DFT results

| Compound | Space group | System | Method | Remark | Result | experiment |
|---|---|---|---|---|---|---|
| B2 cobalt aluminide | #221 | +2% uniaxial strain parallel to [001] | DFT-LDA | doubtful | Fermi-surface average of vF 2.952 10⁵ m/s | - |
| NiCu2Ag | P4/mmm | on the lattice of NiCu2Zn | LDA (VWN) | doubtful | Fermi-surface average of vF 5.481 10⁵ m/s | - |
| In₂NSb | #160 | - | r2SCAN meta-GGA | doubtful | Fermi-surface average of vF 5.084 10⁵ m/s | - |
| hcp Zn | P63/mmc | -1.2% biaxial strain in the (0001) plane | DFT (PBE) | - | Fermi-surface average of vF 13.94 10⁵ m/s; direction-averaged Drude plasma frequency 9.325 eV; free-carrier plasma energy in the ab plane 8.408 eV; Drude plasma frequency for light polarized along c 10.93 eV; direction-averaged ρλ 9.081 10⁻¹⁶ Ω m²; in-plane ρλ product 10.64 10⁻¹⁶ Ω m² | unstrained Zn (P63/mmc): plasma energy = 10 eV, plasma energy = 10.01 eV |
| AuPd₂In | #164 | same cell size and shape as AuAg₂In | LDA+SOC | doubtful | Fermi-surface average of vF 5.399 10⁵ m/s | - |
| Ti₂AgAl | #156 | - | PBE+rVV10L | - | Fermi-surface average of vF 2.565 10⁵ m/s | - |
| L12 ScGa₃ | #221 | (111) in-plane biaxial strain of -2.25%, no out-of-plane cell relaxation | DFT (PBE) | doubtful | Fermi-surface average of vF 6.119 10⁵ m/s | - |
| barium monogermanide | #63 | same cell size and shape as BaSi | DFT (PBEsol) | doubtful | Fermi-surface average of vF 3.063 10⁵ m/s | - |